First-principles data

With DFT-r2SCAN, we obtain for P on In's site next to Sn on In's site in zinc-blende InP in F-43m (charge +1) a net atomic charge from Bader analysis for one P atom 1.8 Å from the center of the defect of -0.73 e, a net atomic charge from Bader analysis for one P atom 2.2 Å from the center of the defect of 0.00 e, an average net Bader charge of 2 phosphorus atoms at a distance of 2.5 Å from the defect centre of -0.57 e, a net atomic charge from Bader analysis for one P atom 3.3 Å from the center of the defect of -0.58 e, an average net Bader charge of 2 indium atoms at a distance of 3.5 Å from the defect centre of 0.83 e and a net atomic charge from Bader analysis for one In atom 3.9 Å from the center of the defect of 0.81 e. With DFT-r2SCAN, we obtain for P bound to the Si vacancy in trinickel silicide in Pm-3m (P coordinated by 12 Ni) a q_Bader(P) of -0.28 e and a phosphorus atomic volume V from Bader partitioning of 12.6 Å3. With DFT-r2SCAN, we obtain for the phosphorus vacancy neighboring nitrogen incorporated on the phosphorus sublattice in gallium(III) phosphide (in the q = -1 charge state) a net atomic charge from Bader analysis for one P atom 4.8 Å from the center of the defect of -0.79 e, a net atomic charge from Bader analysis for one P atom 4.9 Å from the center of the defect of -0.79 e, a net atomic charge from Bader analysis for one P atom 5.0 Å from the center of the defect of -0.81 e, a net atomic charge from Bader analysis for one P atom 5.1 Å from the center of the defect of -0.80 e, a net atomic charge from Bader analysis for one P atom 5.2 Å from the center of the defect of -0.80 e and a net atomic charge from Bader analysis for one P atom 5.7 Å from the center of the defect of -0.81 e. With DFT-r2SCAN, we obtain for cleavage through a sheet of P on Si sites in the (111) plane of Si in Fd-3m (3.9 P per nm² or 1 per 2 primitive cells of the plane, neutral cell, cut between atomic planes 2.36 Å apart, with P in the crystal before cleaving) a q_Bader(P) of -1.46 e and a minimum P-Si distance of 2.312 Å. With DFT-PBEsol, we obtain for (100) cleavage with P replacing Fe atoms at the fracture plane in iron in Im-3m (phosphorus sheet concentration 3.22/nm², equivalent to 1 in every 4 primitive planar cells, neutral supercell, to be split at an interlayer distance of 1.39 Å, P in the still intact crystal) a q_Bader(P) of -0.59 e, a minimum P-Fe distance of 2.392 Å, a P magnetic moment of 0.02 μB and an expansion perpendicular to the sheet of -0.03 Å. Calculations on P on C's site next to Sc on Si's site in 4H-SiC in P63mc (4H polytype, charge 0, on the C site with 4 Si at 1.89 Å and the Si site with 4 C at 1.88 to 1.89 Å, atom: P with 3 Si at 2.14 Å and 1 Sc at 2.43 Å, part of the defect) with DFT-r2SCAN yield a ground-state Bader charge of P of -1.89 e. With r2SCAN on r2SCAN+rVV10 geometries, we obtain for a P atom (in Cl2P; bonded to 2 Cl, and to O of the surface) of reacted PCl3 (split into Cl2P (on Hf and O) and Cl (on Hf)) on HfO₂(-111) (monoclinic, hydroxylated, 2.3 terminal OH nm⁻² + 2.3 bridging OH nm⁻²) (0.76 nm⁻² coverage) (remark: other products may be lower) a ground-state Bader charge of P of 1.81 e, a Q_Bader of P (final state, incl. core-hole charge) of 1.57 e and a gain in QTAIM electron population of the adsorbate due to the core hole (exaggerates the charge transfer) of 0.46.